Calculations on BGaNP in P-6m2 (at 1 gigapascals) with HSE06@PBE yield a calculated band-gap energy of 1.44 eV.